rSCAN predicts that Cd2AsCl in R-3m, #166 has a density of states within about 0.2 eV of the Fermi energy of 0.180 states/eV per atom and an average electron speed at the Fermi level of 5.231 10⁵ m/s.
GGA-PBEsol predicts that TaTi3Si2Ge2 in Pmmm has a density of states within about 0.2 eV of the Fermi energy of 0.609 states/eV per atom.
PBE+D3(BJ) predicts that As in Pm-3m has a density of states within about 0.2 eV of the Fermi energy of 0.421 states/eV per atom, an average electron speed at the Fermi level of 15.97 10⁵ m/s, a Voigt–Reuss–Hill shear modulus of 42.95 GPa, an E_Hill of 111.2 GPa, a relative total energy (Cmce phase taken as zero) of 39.40 meV atom⁻¹ and a Poisson's ratio (Voigt–Reuss–Hill average) of 0.294. Measurements on As (R-3m) find a Young's modulus of 75.8 GPa.
WC predicts that MnP-type IrSi in Pnma has a density of states within about 0.2 eV of the Fermi energy of 0.372 states/eV per atom.
LDA gives ScZr3Si4 in Imm2, #44 a density of states within about 0.2 eV of the Fermi energy of 0.452 states/eV per atom.
r2SCAN+D3(BJ)+SOC predicts that IrRhPt6 in P-6m2, #187 has a density of states within about 0.2 eV of the Fermi energy of 1.544 states/eV per atom.
r²SCAN predicts that rhombohedral Sb in R-3m, #166 (+6.75% [0001]/[1-100] shear strain) (remark: doubtful: the k-mesh, or the interpolation on it, may be too coarse) has a density of states within about 0.2 eV of the Fermi energy of 0.077 states/eV per atom.
GGA-PBEsol gives a sheet of TiSnSe4 (remark: doubtful) a density of states within about 0.2 eV of the Fermi energy of 0.203 states/eV per atom.
GGA-PBEsol predicts that ordered PtSb0.5As0.5 in P-6m2, #187 (biaxial ε_∥ = -1%, (0001) plane) (remark: doubtful: the average over energy may be far from the value at the Fermi level itself, and can even change the other way) has a density of states within about 0.2 eV of the Fermi energy of 0.497 states/eV per atom.
LAK predicts that Ga5NAs4 in R3m, #160 has a density of states within about 0.2 eV of the Fermi energy of 0.058 states/eV per atom.
r2SCAN+D3(BJ) gives WNbS2Te2 in P-6m2 a density of states within about 0.2 eV of the Fermi energy of 0.651 states/eV per atom.
r²SCAN gives TaCoIr in Imma a density of states within about 0.2 eV of the Fermi energy of 0.996 states/eV per atom, a spin polarization near the Fermi level of -22.73 % and a max. atomic spin moment m_s of 1.537 μ_B.
vdW-DF-cx predicts that ordered Hf0.2Zr0.4Ti0.4N in R3m, #160 has a density of states within about 0.2 eV of the Fermi energy of 0.372 states/eV per atom.
r²SCAN gives ZnTlGe in P63mc, #186 a density of states within about 0.2 eV of the Fermi energy of 0.385 states/eV per atom.
GGA-PBEsol gives RhCu in Pm-3m, #221 (remark: doubtful: differences from other cells or methods may come from unequal k-meshes, smearings or other settings) a density of states within about 0.2 eV of the Fermi energy of 1.844 states/eV per atom, an average electron speed at the Fermi level of 2.666 10⁵ m/s, a spin polarization near the Fermi level of -10.19 % and a max. atomic spin moment m_s of 0.389 μ_B.
GGA-PBEsol predicts that FeCo3 in Pmmm has a density of states within about 0.2 eV of the Fermi energy of 1.001 states/eV per atom, an average electron speed at the Fermi level of 3.047 10⁵ m/s, a spin polarization near the Fermi level of -55.64 %, a max. atomic spin moment m_s of 2.440 μ_B, a direction-averaged Drude plasma frequency of 6.322 eV and a (ρλ)_avg over directions of 6.234 10⁻¹⁶ Ω m².
revPBE gives Ni7Ru in Fm-3m, #225 (remark: doubtful) a density of states within about 0.2 eV of the Fermi energy of 1.744 states/eV per atom.
GGA-PBEsol predicts that Pt2Pd2GeSi3 in Pm (-3.6% uniaxial strain along [100]) has a density of states within about 0.2 eV of the Fermi energy of 0.266 states/eV per atom, a ΔE vs. the undeformed cell of 12.15 meV atom⁻¹ and a uniaxial stress (tension positive) of -7.464 GPa.
r²SCAN predicts that InPbSi in P63/mmc, #194 has a density of states within about 0.2 eV of the Fermi energy of 0.420 states/eV per atom.
LDA (VWN) gives Hf2NiCu in Amm2 (+1.6% biaxial strain in the (010) plane) (remark: doubtful: the average over energy may be far from the value at the Fermi level itself, and can even change the other way) a density of states within about 0.2 eV of the Fermi energy of 0.996 states/eV per atom.
GGA-PBEsol gives VTi2ZrN4 in P2/m, #10 (biaxial ε_∥ = -1%, (010) plane) a density of states within about 0.2 eV of the Fermi energy of 0.454 states/eV per atom, a spin polarization near the Fermi level of 1.75 %, a max. atomic spin moment m_s of 0.590 μ_B, a ΔE vs. the undeformed cell of 3.702 meV atom⁻¹ and an average in-plane stress (σ_xx + σ_yy)/2 (tensile > 0) of -5.809 GPa.
GGA-PBEsol gives AlWCAs in P3m1, #156 a density of states within about 0.2 eV of the Fermi energy of 0.534 states/eV per atom, an average electron speed at the Fermi level of 6.569 10⁵ m/s, a direction-averaged Drude plasma frequency of 6.608 eV, a ħω_p,ab of 5.047 eV, a c-axis unscreened plasma energy of 8.948 eV and a (ρλ)_avg over directions of 8.309 10⁻¹⁶ Ω m².
optB88-vdW predicts that CuInOS in R3m, #160 has a density of states within about 0.2 eV of the Fermi energy of 0.247 states/eV per atom and an average electron speed at the Fermi level of 3.432 10⁵ m/s.
r²SCAN gives NbO2 in I41/amd a density of states within about 0.2 eV of the Fermi energy of 0.246 states/eV per atom.
vdW-DF-cx predicts that CuGeO2 in Cm, #8 has a density of states within about 0.2 eV of the Fermi energy of 0.669 states/eV per atom and a max. atomic spin moment m_s of 0.001 μ_B.
PBE+D3(BJ) predicts that CuZnS2 in P-4m2, #115 has a density of states within about 0.2 eV of the Fermi energy of 0.645 states/eV per atom and an average electron speed at the Fermi level of 3.391 10⁵ m/s.
PBEsol+SOC gives an atomically thin sheet of ZrSeTe a density of states within about 0.2 eV of the Fermi energy of 0.278 states/eV per atom.
LDA gives WN in P63mc, #186 (biaxial ε_∥ = +4.5%, (0001) plane) a density of states within about 0.2 eV of the Fermi energy of 0.755 states/eV per atom and an average electron speed at the Fermi level of 3.515 10⁵ m/s.
r²SCAN gives ordered In0.5Ga0.5P in R-3m, #166 a density of states within about 0.2 eV of the Fermi energy of 0.509 states/eV per atom.
GGA-PBE predicts that TiNbAl6 in C2/m, #12 (biaxial ε_∥ = -2%, (100) plane) has a density of states within about 0.2 eV of the Fermi energy of 0.290 states/eV per atom.
GGA-PBE predicts that hcp Sc in P63/mmc has a density of states within about 0.2 eV of the Fermi energy of 2.002 states/eV per atom and an average electron speed at the Fermi level of 2.321 10⁵ m/s.
GGA-PBE gives Pt2Si in I4/mmm, #139 (biaxial ε_∥ = -1%, (001) plane) a density of states within about 0.2 eV of the Fermi energy of 0.251 states/eV per atom, an average electron speed at the Fermi level of 10.61 10⁵ m/s, a ΔE vs. the undeformed cell of 3.083 meV atom⁻¹ and an average in-plane stress (σ_xx + σ_yy)/2 (tensile > 0) of -3.276 GPa.